DFT results

TiN(100) slab, bare before N was replaced by 3 F at 1.4 per nm², recoil ejection of TiF from the surface, outward normal recoil of the whole TiF group, 4 Ti-N and 1 Ti-F bonds to the surface, Ti 1.79 Å below the highest atom, 0.71 nm² cell at 0 K by r2SCAN meta-GGA => mean Bader charge on the bonded N neighbors before the kick -1.71 e